Calculated properties

* InGaZnO4 with an amorphous structure, Ga atom (bonded to 4 O; to 5 O without the defect; 2.19 Å from the defect) at an O vacancy (charge +2; the missing O was bonded to 2 In, 1 Ga and 1 Zn; nearest metals Ga at 2.2 Å, Zn at 2.4 Å, In at 2.4 Å, In at 3.0 Å and Zn at 3.4 Å): r2SCAN (remark: such values missed their lab check; a learned potential made the glass) ⁷¹Ga C_Q 26.0 MHz, quadrupole asymmetry parameter η 0.28
* gas-phase DEA channel B(SiCl3)Cl2 + e⁻ → BCl2 + SiCl3⁻: CCSD(T)//ωB97X-D3(BJ) (remark: not checked against measurements) thermochemical threshold E_th(0 K) 0.86 eV
* C1 Si1 (P63mc, no. 186), As_Si substitutional defect at a (0001) double Shockley SF (DSSF) with (6,2) stacking, 4H polytype, Zhdanov numbers counted towards the Si face, charge +1: r2SCAN (VASP) net atomic charge of As from Bader analysis, site nearest the fault plane 1.3 e, d_min(As–C) at the site closest to the fault plane 1.928 angstrom, distance of the As atom from its nominal position when occupying the site nearest the fault plane 0.00 angstrom, QTAIM charge of As at a site remote from the fault 1.3 e, d_min(As–C) far from the fault 1.923 angstrom, off-center displacement of As far from the fault 0.01 angstrom
* interstitial N in a stack of monoclinic HfO2(010) between Mo(110) electrodes with 5.6 more O per nm², 1.2 Å from the electrode's outer plane at interface 1, 9.4×10¹³ per cm²: r2SCAN (remark: one site in one model; includes another atom's leaving its site) Bader charge transfer from defect to electrode, in electrons gained by the electrode -1.30, shortest bond length of the N atom, to Mo 2.03 angstrom, Bader effective charge of the N atom (negative = electrons gained) -1.48 e
* C (Fd-3m, no. 227), point defect Vac(C), charge -2, spin 1, about C3v symmetry, nucleus: C with 4 C at 1.54 to 1.55 Å, 2.45 Å from the atom with the most spin, mean of 6 alike: HSE06 ¹³C isotropic hyperfine parameter a_iso 15.1 MHz, b(¹³C) (where A∥ = a + 2b) 1.88 MHz, Voronoi spin population of the atom 0.029 electrons, integrated s spin density inside the atomic PAW sphere 0.004 electrons, p-orbital spin population in the atom's PAW sphere 0.018 electrons
* In-Ga-Zn oxide (amorphous, 1:1:2 metal atomic ratio), Zn atom (bonded to 4 O at 1.94 to 2.03 Å), defect-free, quenched sample 5: r2SCAN with semicore states (remark: such values missed their lab check; a learned potential made the glass) nuclear quadrupole coupling constant C_Q of ⁶⁷Zn -21.5 MHz
* F-terminated α-quartz SiO2(0001) (9.7 F/nm²), etch step (*O)2SiF2 + FNO(g) → (*O)SiF3 + *ONO (FNO breaking the Si-O back bond), 1.44 nm² cell: HSE06-D3(BJ)//r2SCAN+rVV10 with a ωB97M-V cluster correction (remark: r2SCAN+rVV10 missed its lab check on barriers; a lower path may exist) E_act (adsorbed reactants → TS) 0.82 eV, TS energy relative to isolated reactants 0.67 eV, E_a,rev 0.28 eV, ΔE‡_overall (maximum of E_j − E_i with state j after state i) 0.82 eV
* gas-phase dissociation AlCl2(SMe) → AlCl(SMe) + Cl: B2GP-PLYP-D3(BJ)//ωB97X-D3(BJ) (remark: not checked against measurements) energy required to break the bond at T = 0 K 4.94 eV
* CoCp2 adsorbed on bare AlN(10-10), coverage 1.08 per nm², intact: r2SCAN+rVV10 (remark: partly dissociated, with a bond stretched by over 18%; a dense layer's value rather than a lone molecule's; at best metastable, as a reacted form is lower in r2SCAN+rVV10) shortest Co(adsorbate)-Al(surface) bond length 2.48 angstrom, shortest C(adsorbate)-Al(surface) bond length 2.27 angstrom, shortest Co(adsorbate)-N(surface) bond length 2.00 angstrom, maximum change in Co–C bond length upon adsorption 1.569 angstrom, largest C-C bond length change, adsorbed minus free molecule -0.033 angstrom, maximum change in C–H bond length upon adsorption 0.025 angstrom
* In2O3 with an amorphous structure, In atom (bonded to 5 O; 2.87 Å from the defect) at an O vacancy (charge +2; the missing O was bonded to 3 In; nearest metals In at 2.5 Å, In at 2.9 Å, In at 3.2 Å, In at 3.6 Å and In at 3.8 Å): LAK on r2SCAN geometries (remark: such values missed their lab check, which had only other elements; a learned potential made the glass; includes a lasting rearrangement of the glass) ¹¹⁵In NQCC (C_Q) 287 MHz
* the gas-phase dissociative ionization e⁻ + AlF(OH)2 → AlF(OH)⁺ + OH + 2 e⁻: ωB97M-V//ωB97X-D3(BJ) (remark: not checked against measurements) thermochemical threshold E_th(0 K) 13.35 eV
* a free-standing (100) film of 7 cation layers cut from polar orthorhombic (Pmn21) HfO2, indexed on a 3.4 × 5.1 × 3.8 Å cell, bare: r2SCAN+rVV10 (remark: not checked against measurements; it may have no barrier to the lower form; only metastable) in-plane surface stress τ in the direction of the 5.13 Å cell vector (positive in tension) 0.00 N/m, surface stress component perpendicular to the 5.13 Å axis (positive in tension) 3.63 N/m, absolute value of the shear surface stress τ_xy with x parallel to the 5.13 Å lattice vector 1.81 N/m
* solid CoCl2 (R-3m), etch reaction CoCl2(s) + 2 pyridine(g) → CoCl2(py)2(g) (py = pyridine): rev-vdW-DF2//r2SCAN+rVV10 (remark: only r2SCAN+rVV10 has a lab check's verdict) ΔE_rxn per atom removed (overall reaction) -0.57 eV
* SiCl2 adsorbed on Mo(110): rev-vdW-DF2 shortest adsorbate-to-substrate Cl–Mo bond distance 2.58 angstrom, shortest adsorbate-to-substrate Si–Mo bond distance 2.42 angstrom, length of the longest Cl-Si bond within the adsorbed species 2.29 angstrom
* bilayer of MoSSe (S-Mo-Se from the bottom) in AbA BcB stacking, sites lettered from the bottom, anions in capitals: HSE06 on r2SCAN+rVV10 geometries (remark: not checked against measurements) VBM at Γ relative to the vacuum level above -4.894 eV, fraction of the VBM probability density in layer 1 from the bottom 80 %, fraction of the VBM probability density in layer 2 from the bottom 20 %, E_CBM at K w.r.t. the vacuum above the top surface -3.635 eV, layer-resolved CBM weight (layer 1, numbered bottom to top) 0.00 %, layer-resolved CBM weight (layer 2, numbered bottom to top) 100 %
* amorphous ternary oxide containing indium and gallium in a mole ratio of 1 to 5, O atom (bonded to 3 Ga; 3.94 Å from the defect) at an O vacancy holding two H (charge 0; as two H on metals; the missing O was bonded to 1 In and 3 Ga; nearest metals Ga at 2.1 Å, Ga at 2.1 Å, In at 2.3 Å, Ga at 2.8 Å and In at 3.5 Å): r2SCAN (remark: not checked against measurements; a learned potential made the glass; with the core hole its sign may differ) O 1s binding energy shift without final-state effects, relative to the O average in the defect-free film -0.34 eV, ΔE_B(O 1s, initial state) with respect to the same site in the defect-free cell 0.06 eV